DFT results

According to MACE-MPA-0 (machine-learned potential), Zr₂MnIr₂RuAl₂ [P4̄m2, tetragonal] has a ΔE_f of -0.71 eV/atom.
At the LDA level, Sr₂GeO₄ [Ama2, orthorhombic] (remark: doubtful: it includes the strain energy of another functional's geometry) shows a ΔE_f of -2.84 eV/atom.
At the LDA level, BeHg₃Te₃S [R3m, rhombohedral] (remark: doubtful: it includes the strain energy of another functional's geometry) shows a ΔE_f of -0.20 eV/atom.
According to LDA, Ge2ZnO3 [P21/m] (remark: doubtful: it includes the strain energy of another functional's geometry) has a ΔE_f of -1.30 eV/atom.
According to MACE-MPA-0 (machine-learned potential), IrCuZn₆ [Pmm2, orthorhombic] has a ΔE_f of -0.14 eV/atom.
According to HSE06, La6LuSe8 [Fm-3m] has a ΔE_f of -2.19 eV/atom.
According to vdW-DF, HfSn₂SSe₅ [P3m1, trigonal] (remark: doubtful: it includes the strain energy of another functional's geometry) has a ΔE_f of -0.70 eV/atom.
At the r²SCAN level, WCo₃ [P6̄m2, hexagonal] (remark: doubtful) shows a ΔE_f of 0.29 eV/atom.
At the r²SCAN level, NiIn₄ [Im3̄m, cubic] shows a ΔE_f of -0.07 eV/atom.
At the r²SCAN level, Pb₅ZnS₃Te₃ [P3m1, trigonal] shows a ΔE_f of -0.51 eV/atom.
According to PET-OMat-S (machine-learned potential), Sc₅Sb₄S [I4/m, tetragonal] has a ΔE_f of -1.09 eV/atom.
According to r2SCAN+rVV10, MoSn₃Se₈ [P3̄m1, trigonal] (remark: doubtful: it includes the strain energy of another functional's geometry) has a ΔE_f of -0.38 eV/atom.
According to RPA@r2SCAN, InSbSe₂ [C2/m, monoclinic] has a ΔE_f of -0.39 eV/atom.
According to PBEsol, NiCuAl₂ [P4/mmm, tetragonal] has a ΔE_f of -0.47 eV/atom.
At the LDA level, C3F3BrN2S3 [P21/m] (remark: doubtful: it includes the strain energy of another functional's geometry) shows a ΔE_f of -0.45 eV/atom.
According to r²SCAN, Mg₅Sc₃ [I4/mmm, tetragonal] has a ΔE_f of -0.04 eV/atom.
At the revTPSS level, Cs₂RhI₅ [P4/mmm, tetragonal] (remark: doubtful: it includes the strain energy of another functional's geometry) shows a ΔE_f of -0.99 eV/atom.
At the r²SCAN level, Cs₂Rb₂AuBr₂Cl [P2/m, monoclinic] shows a ΔE_f of -1.66 eV/atom.
At the r²SCAN level, Sc2CrAg [P4/mmm] (remark: doubtful: it includes the strain energy of another functional's geometry) shows a ΔE_f of -0.03 eV/atom.
At the PBEsol level, Sr₃Cr₂S₈ [R3̄m, rhombohedral] shows a ΔE_f of -1.16 eV/atom.
According to r²SCAN, In3NAs2 [Imm2] has a ΔE_f of -0.19 eV/atom.
At the BEEF-vdW level, Cr₂Pt₂AgAu₃ [Fmmm, orthorhombic] shows a ΔE_f of 0.00 eV/atom.
At the MACE-MPA-0 (machine-learned potential) level, NaCa₄Ta₃O₁₂ [Im3̄m, cubic] shows a ΔE_f of -2.90 eV/atom.
At the AM05 level, Sc₂BiSbO₈ [Cmmm, orthorhombic] (remark: doubtful: it includes the strain energy of another functional's geometry) shows a ΔE_f of -2.11 eV/atom.